{"compound": "wurtzite AlN alloyed with Ca and Hf at 8.33% and 8.33% of the cation sites, respectively", "system": "(0001) film with εxx = εyy = -3% in the film plane, one Al40Ca4Hf4N48 SQS supercell, all dipoles reversed together via the layered hexagonal structure", "method": "HSE06 on r2SCAN+rVV10 geometries", "remark": "not checked against measurements", "switching barrier [meV per formula unit]": 584.9}
{"compound": "polar orthorhombic (Pca21) Hf0.5Zr0.5O2 with Sr on 3.12% of the cation sites and compensating vacancies on 1.56% of the O sites", "system": "(111)-oriented film at -2% biaxial strain, single Zr16Hf15SrO63 special quasirandom structure, lowest unconstrained polarization-switching path found for 32 formula units", "method": "DFT (LDA)", "remark": "not checked against measurements", "switching barrier [meV per formula unit]": 29.5}
{"compound": "polar orthorhombic (Pca21) Hf0.25Zr0.75O2 with Sc on 6.25% of the cation sites and compensating vacancies on 1.56% of the O sites", "system": "zero stress, single Zr23Hf7Sc2O63 SQS, homogeneous polarization switching via the tetragonal phase", "method": "r2SCAN+rVV10", "remark": "not checked against measurements", "switching barrier [meV per formula unit]": 35.2, "energy of the reversed state relative to the start, with the dopants left in place [meV per formula unit]": 4.2, "spontaneous polarization (half the charge switched along c) [μC/cm²]": 49.7}
{"compound": "Ba/Ta co-substituted Pca2₁ ZrO2 (Ba on 6.25% of cation sites, Ta on 12.5% of cation sites)", "system": "zero stress, single Zr26Ta4Ba2O64 SQS, homogeneous polarization switching via Pbcm, O ions crossing the cation planes", "method": "DFT-r2SCAN", "remark": "not checked against measurements", "switching barrier [meV per formula unit]": 90.4, "energy of the reversed state relative to the start, with the dopants left in place [meV per formula unit]": 2.0, "spontaneous polarization (half the charge switched along c) [μC/cm²]": 66.5}
{"compound": "wurtzite GaN with Ca on 8.33% of the cation sites and Zr on 8.33% of the cation sites", "system": "(0001) film at 0% biaxial strain, one quasi-random Ga40Ca4Zr4N48 cell, lowest unconstrained path found for polarization reversal in 48 formula units", "method": "HSE06 on r2SCAN+rVV10 geometries", "remark": "not checked against measurements", "switching barrier [meV per formula unit]": 86.4}
{"compound": "noncentrosymmetric orthorhombic Pca2₁ polymorph of ZrO2", "system": "(011) film at -1% in-plane biaxial strain, single-domain switching via the tetragonal structure", "method": "DFT (LDA)", "remark": "not checked against measurements", "switching barrier [meV per formula unit]": 37.1, "spontaneous polarization (half the charge switched along c) [μC/cm²]": 58.2}
{"compound": "polar orthorhombic (Pca21) Hf0.5Zr0.5O2 with La on 12.5% of the cation sites and Mo on 6.25% of the cation sites", "system": "stress-free, one quasi-random Hf13Zr13La4Mo2O64 cell, uniform polarization reversal through the tetragonal structure", "method": "HSE06 on r2SCAN+rVV10 geometries", "remark": "not checked against measurements; probably an upper bound", "switching barrier [meV per formula unit]": 5.0}
{"compound": "polar Pca2₁ ZrO2 with anion-site N at 3.12% and charge-compensating O vacancies at 1.56% of the O sites", "system": "(111) film at 0% biaxial strain, Zr32O61N2 cell, lowest unconstrained path found for polarization reversal in 32 formula units", "method": "HSE06 on r2SCAN+rVV10 geometries", "remark": "not checked against measurements; its saddle is one of uniform reversal", "switching barrier [meV per formula unit]": 31.7}
{"compound": "wurtzite AlN with 4.17% of the anions replaced by P", "system": "zero stress, Al48P2N46 supercell, lowest-energy unconstrained polarization switching path found for 48 formula units", "method": "r2SCAN+rVV10", "remark": "not checked against measurements", "switching barrier [meV per formula unit]": 93.5}
{"compound": "wurtzite AlN alloyed with Be and Ti at 4.17% and 4.17% of the cation sites, respectively", "system": "0 GPa, one Al44Be2Ti2N48 quasirandom supercell, lowest of the unconstrained ferroelectric switching paths found, 48 formula units", "method": "HSE06 on r2SCAN+rVV10 geometries", "remark": "not checked against measurements", "switching barrier [meV per formula unit]": 80.8}
{"compound": "wurtzite BeO with Zn on 41.7% of the cation sites", "system": "stress-free, one quasi-random Be28Zn20O48 cell, uniform polarization reversal through the layered hexagonal structure", "method": "DFT-r2SCAN", "remark": "not checked against measurements", "switching barrier [meV per formula unit]": 245.0, "energy of the reversed state relative to the start, with the dopants left in place [meV per formula unit]": 0.7}
{"compound": "polar orthorhombic (Pca21) ZrO2 with Sn on 6.25% of the cation sites", "system": "(001)-oriented film at +2% biaxial strain, single Zr30Sn2O64 special quasirandom structure, lowest unconstrained polarization-switching path found for 32 formula units", "method": "r2SCAN+rVV10", "remark": "not checked against measurements; the path passes a structure below both polar states; its saddle is one of uniform reversal", "switching barrier [meV per formula unit]": 11.6}
{"compound": "wurtzite AlN with Zn on 12.5% of the cation sites and W on 4.17% of the cation sites", "system": "stress-free, one quasi-random Al40Zn6W2N48 cell, uniform polarization reversal through the layered hexagonal structure", "method": "DFT (LDA)", "remark": "not checked against measurements", "switching barrier [meV per formula unit]": 157.2, "energy of the reversed state relative to the start, with the dopants left in place [meV per formula unit]": 3.5, "spontaneous polarization (half the charge switched along c) [μC/cm²]": 132.4}
{"compound": "ZnO (wurtzite), Mn content 25% of cation sites", "system": "stress-free, one Zn36Mn12O48 SQS, homogeneous ferroelectric reversal along the path through the layered-hexagonal nonpolar reference", "method": "DFT-PBEsol", "remark": "not checked against measurements; an electronic state is unsure; a structure has almost no gap, so the k-mesh may be too coarse", "switching barrier [meV per formula unit]": 98.4, "energy of the reversed state relative to the start, with the dopants left in place [meV per formula unit]": -0.1}
{"compound": "wurtzite Al0.75Sc0.25N with O on 6.25% of the anion sites and compensating vacancies on 2.08% of the cation sites", "system": "(0001) film at +2% biaxial strain, one quasi-random Al35Sc12N45O3 cell, lowest unconstrained path found for polarization reversal in 48 formula units", "method": "HSE06 on r2SCAN+rVV10 geometries", "remark": "not checked against measurements", "switching barrier [meV per formula unit]": 57.9}
{"compound": "polar orthorhombic (Pca21) HfO2 with Sc on 6.25% of the cation sites and Mo on 3.12% of the cation sites", "system": "stress-free, one quasi-random Hf29Sc2MoO64 cell, lowest unconstrained path found for polarization reversal in 32 formula units", "method": "DFT-PBEsol", "remark": "not checked against measurements", "switching barrier [meV per formula unit]": 57.4}
{"compound": "wurtzite GaN with Gd on 33.3% of the cation sites", "system": "(0001) film at +3% biaxial strain, one quasi-random Ga32Gd16N48 cell, uniform polarization reversal through the layered hexagonal structure", "method": "DFT (LDA)", "remark": "not checked against measurements", "switching barrier [meV per formula unit]": 237.5, "energy of the reversed state relative to the start, with the dopants left in place [meV per formula unit]": -0.4}
{"compound": "polar orthorhombic (Pca21) Hf0.5Zr0.5O2 with Ba on 3.12% of the cation sites and compensating vacancies on 1.56% of the O sites", "system": "(111)-oriented film at +1% biaxial strain, single Zr16Hf15BaO63 special quasirandom structure, lowest unconstrained polarization-switching path found for 32 formula units", "method": "HSE06 on r2SCAN+rVV10 geometries", "remark": "not checked against measurements; the saddle is unconfirmed", "switching barrier [meV per formula unit]": 40.1}
{"compound": "wurtzite AlN alloyed with Mg and Ti at 16.7% and 16.7% of the cation sites, respectively", "system": "(0001) film with εxx = εyy = -3% in the film plane, one Al32Mg8Ti8N48 SQS supercell, all dipoles reversed together via the layered hexagonal structure", "method": "DFT-PBEsol", "remark": "not checked against measurements", "switching barrier [meV per formula unit]": 460.6, "energy of the reversed state relative to the start, with the dopants left in place [meV per formula unit]": -0.8, "spontaneous polarization (half the charge switched along c) [μC/cm²]": 139.6}
{"compound": "polar orthorhombic (Pca21) HfO2 with Ti on 12.5% of the cation sites", "system": "(111) film with εxx = εyy = -2% in the film plane, one Hf28Ti4O64 SQS supercell, homogeneous reversal via space group Pbcm, O atoms traversing the cation planes", "method": "DFT (LDA)", "remark": "not checked against measurements", "switching barrier [meV per formula unit]": 116.1, "energy of the reversed state relative to the start, with the dopants left in place [meV per formula unit]": -3.1, "spontaneous polarization (half the charge switched along c) [μC/cm²]": 65.5}
{"compound": "polar orthorhombic (Pca21) Hf0.5Zr0.5O2 with Sc on 3.12% of the cation sites and F on 1.56% of the anion sites", "system": "stress-free, one SQS (Zr16Hf15ScO63F), homogeneous switching, polar layers become spacers and spacers become polar", "method": "DFT (LDA)", "remark": "not checked against measurements; the band's highest image may be no saddle; another path to the same state is lower", "switching barrier [meV per formula unit]": 147.6}
{"compound": "wurtzite Al0.75Sc0.25N with Si on 6.25% of the cation sites and compensating vacancies on 2.08% of the cation sites", "system": "(0001) film at -2% biaxial strain, one quasi-random Al32Sc12Si3N48 cell, uniform polarization reversal through the layered hexagonal structure", "method": "r2SCAN+rVV10", "remark": "not checked against measurements", "switching barrier [meV per formula unit]": 419.2, "energy of the reversed state relative to the start, with the dopants left in place [meV per formula unit]": -1.8, "spontaneous polarization (half the charge switched along c) [μC/cm²]": 127.4}
{"compound": "wurtzite Al0.67Sc0.33N with Hf on 4.17% of the cation sites and C on 4.17% of the anion sites", "system": "stress-free, one quasi-random Al30Sc16Hf2C2N46 cell, lowest unconstrained path found for polarization reversal in 48 formula units", "method": "DFT-PBEsol", "remark": "not checked against measurements", "switching barrier [meV per formula unit]": 49.6}
{"compound": "wurtzite GaN alloyed with Li and Ta at 8.33% and 8.33% of the cation sites, respectively", "system": "0 GPa, one Ga40Li4Ta4N48 quasirandom supercell, lowest of the unconstrained ferroelectric switching paths found, 48 formula units", "method": "HSE06 on r2SCAN+rVV10 geometries", "remark": "not checked against measurements", "switching barrier [meV per formula unit]": 75.3}
{"compound": "wurtzite AlN alloyed with Mg and Si at 16.7% and 16.7% of the cation sites, respectively", "system": "(0001) film with εxx = εyy = -3% in the film plane, one Al32Mg8Si8N48 SQS supercell, all dipoles reversed together via the layered hexagonal structure", "method": "HSE06 on r2SCAN+rVV10 geometries", "remark": "not checked against measurements", "switching barrier [meV per formula unit]": 643.0}
{"compound": "polar orthorhombic (Pca21) HfO2 with Sc on 12.5% of the cation sites and compensating vacancies on 3.12% of the O sites", "system": "-2% biaxially strained (111) film, disorder represented by a single Hf28Sc4O62 SQS, concerted polarization flip along the tetragonal pathway", "method": "r2SCAN+rVV10", "remark": "not checked against measurements; includes an atom's hop to another site; the tetragonal structure is distorted", "switching barrier [meV per formula unit]": 56.8, "energy of the reversed state relative to the start, with the dopants left in place [meV per formula unit]": 18.1, "spontaneous polarization (half the charge switched along c) [μC/cm²]": 52.2, "spontaneous polarization (normal to the film) [μC/cm²]": 31.1}
{"compound": "wurtzite ZnO with Na on 16.7% of the cation sites and Ga on 16.7% of the cation sites", "system": "stress-free, one quasi-random Zn32Na8Ga8O48 cell, uniform polarization reversal through the layered hexagonal structure", "method": "r2SCAN+rVV10", "remark": "not checked against measurements", "switching barrier [meV per formula unit]": 62.0, "energy of the reversed state relative to the start, with the dopants left in place [meV per formula unit]": -4.3, "spontaneous polarization (half the charge switched along c) [μC/cm²]": 82.2}
{"compound": "polar orthorhombic (Pca21) HfO2 with Y on 12.5% of the cation sites, Ti on 6.25% of the cation sites and compensating vacancies on 3.12% of the O sites", "system": "stress-free, one quasi-random Hf26Y4Ti2O62 cell, uniform polarization reversal with oxygen crossing the cation planes, through Pbcm", "method": "DFT-PBEsol", "remark": "not checked against measurements; the polar phase is strongly distorted", "switching barrier [meV per formula unit]": 150.7, "energy of the reversed state relative to the start, with the dopants left in place [meV per formula unit]": 33.6, "spontaneous polarization (half the charge switched along c) [μC/cm²]": 70.5}
{"compound": "polar orthorhombic (Pca21) Hf0.5Zr0.5O2 with Ti on 12.5% of the cation sites", "system": "(001)-oriented film at -2% biaxial strain, single Hf14Zr14Ti4O64 special quasirandom structure, lowest unconstrained polarization-switching path found for 32 formula units", "method": "HSE06 on r2SCAN+rVV10 geometries", "remark": "not checked against measurements; the path passes a structure below both polar states", "switching barrier [meV per formula unit]": 25.0}
{"compound": "polar orthorhombic (Pca21) Hf0.5Zr0.5O2 with uncompensated vacancies on 3.12% of the O sites", "system": "(111) film at 0% biaxial strain, one quasi-random Hf16Zr16O62 cell, uniform polarization reversal through the tetragonal structure", "method": "r2SCAN+rVV10", "remark": "not checked against measurements", "switching barrier [meV per formula unit]": 65.6, "energy of the reversed state relative to the start, with the dopants left in place [meV per formula unit]": 0.8, "spontaneous polarization (half the charge switched along c) [μC/cm²]": 55.9, "spontaneous polarization (normal to the film) [μC/cm²]": 32.7}
{"compound": "wurtzite GaN with Sr on 12.5% of the cation sites and Ge on 12.5% of the cation sites", "system": "stress-free, one quasi-random Ga36Sr6Ge6N48 cell, lowest unconstrained path found for polarization reversal in 48 formula units", "method": "DFT (LDA)", "remark": "not checked against measurements", "switching barrier [meV per formula unit]": 93.3}
{"compound": "wurtzite GaN alloyed with Mg and Hf at 16.7% and 16.7% of the cation sites, respectively", "system": "(0001) film with εxx = εyy = +2% in the film plane, one Ga32Mg8Hf8N48 SQS supercell, all dipoles reversed together via the layered hexagonal structure", "method": "DFT-PBEsol", "remark": "not checked against measurements", "switching barrier [meV per formula unit]": 230.3, "energy of the reversed state relative to the start, with the dopants left in place [meV per formula unit]": -0.7, "spontaneous polarization (half the charge switched along c) [μC/cm²]": 110.5}